DFT results

At the HSE06 level, F_O (site 2 of 2) in ScInO3 (R3) (1/24 substitution) (remark: doubtful: the cell isn't fully relaxed) shows a calculated widest band gap in the vicinity of the Fermi level of 3.737 eV and a calculated E_LUMO − E_HOMO of 0.000 eV.
According to LDA, a neutral Ca vacancy (site 2 of 2) in Ca2MnSnSe4 (P2/m) (32-atom cell) has a calculated widest band gap in the vicinity of the Fermi level of 0.478 eV and a calculated E_LUMO − E_HOMO of 0.000 eV.
According to optB86b-vdW, Hg substituting for Cd in Mg2CdZnS4 (I-42m) (1 in 5) has a calculated widest band gap in the vicinity of the Fermi level of 2.140 eV and a calculated E_LUMO − E_HOMO of 2.140 eV.
At the HSE06 level, Sc_Hf in polar orthorhombic HfO2 (Pca21) (1/8 substitution) shows a calculated widest band gap in the vicinity of the Fermi level of 4.710 eV, a calculated E_LUMO − E_HOMO of 0.949 eV, a net μ_spin per cell of 1 Bohr magnetons and a largest single-site spin moment (m_max) of 0.590 Bohr magnetons. Measurements on undoped HfO2 (phase not stated) find a band gap of 5.5 eV (bulk).
According to DSH, ordered Ga0.375Al0.625As (Pmm2) has a calculated widest band gap in the vicinity of the Fermi level of 2.144 eV and a calculated E_LUMO − E_HOMO of 2.144 eV.
At the HSE06 level, NaYIn2I6 (R3) shows a calculated widest band gap in the vicinity of the Fermi level of 3.147 eV and a calculated E_LUMO − E_HOMO of 3.147 eV.
According to DD-r2SCANH, Al substituting for In (site 1 of 3) in Sc5In3N8 (R3m) (1 in 9) has a calculated widest band gap in the vicinity of the Fermi level of 1.897 eV and a calculated E_LUMO − E_HOMO of 1.897 eV.
At the HSE06 level, Ga_Ge in Ca2GeS4 (Ama2) (1/4 substitution) shows a calculated widest band gap in the vicinity of the Fermi level of 3.597 eV and a calculated E_LUMO − E_HOMO of 0.000 eV.